Compound & Space group & Theory & Result \\
\hline
(NH4)2C4N12 & C2/m & r2SCAN+rVV10 shifted to the HSE06 gap & E$_{onset}$ (direct absorption, α = 1/μm) 3.27 eV; computed absorption threshold measured from the band-gap energy 0.06 eV; E$_{onset}$ (direct absorption, α = 10/μm) 4.12 eV; direct-transition absorption coefficient α(589 nm) 0.00 per μm; ideal solar conversion efficiency of a 0.5 micron thick PV cell without phonon-assisted absorption 0.6 % \\
Ti$_5$Mo$_2$Rh & Pbam & DFT (r2SCAN) & shortest Ti–Rh bond length 2.62 angstrom; shortest Ti–Mo bond length 2.63 angstrom \\
Y$_5$Rh$_2$Pt$_2$ & Cmce & DFT (r2SCAN) & unscreened Drude plasma frequency ħω_p 2.30 eV; lowest unscreened intraband plasma energy over electric-field directions 2.20 eV; energy of the lowest plasmon mode 11.01 eV; plasmonic FOM (−Re ε/Im ε) at 633 nm 0.16; solar energy absorption of an opaque layer 42 %; daylight transmission at 10 nm thickness 27 % \\
ZrNb$_2$Co$_9$ & R$\bar{3}$m & DFT (r2SCAN) & EFG V$_{zz}$ (Zr) 7.17 ×10²¹ V/m²; η of the EFG at Zr 0.00; modulus of the zirconium nuclear quadrupole coupling e²Qq/h 30.5 MHz; highest nuclear quadrupole resonance frequency of zirconium 9.16 MHz; EFG V$_{zz}$ (Nb) 5.40 ×10²¹ V/m²; η of the EFG at Nb 0.00 \\
V$_4$AuSiC$_2$ & P$\bar{6}$m2 & DFT (r2SCAN) & n(V 3d) per atom summed over filled states 3.9; mean energy of the filled vanadium 3d states measured from the Fermi level -2.81 eV; n(Au 5d) per atom summed over filled states 9.6; mean energy of the filled gold 5d states measured from the Fermi level -5.07 eV; n(Si 3p) per atom summed over filled states 2.9; mean energy of the filled silicon 3p states measured from the Fermi level -4.09 eV \\
Ba2Au4GeSb3 & P-4m2 & r2SCAN+rVV10 & imaginary part of the interband dielectric function at 3 eV 12; imaginary part of the interband dielectric function at 5 eV 7.1 \\
SrVGe$_3$ & P6$_3$/mmc & DFT (r2SCAN) & EFG V$_{zz}$ (Sr) 1.08 ×10²¹ V/m²; η of the EFG at Sr 0.10; modulus of the strontium nuclear quadrupole coupling e²Qq/h 7.95 MHz; highest nuclear quadrupole resonance frequency of strontium 1.32 MHz; EFG V$_{zz}$ (V) -2.27 ×10²¹ V/m²; η of the EFG at V 0.07 \\
Ba$_8$Rh$_3$Pt & R$\bar{3}$m & r2SCAN+rVV10 & real part of the dielectric function at 633 nm 3.7; imaginary dielectric function ε$_2$(633 nm) 11 \\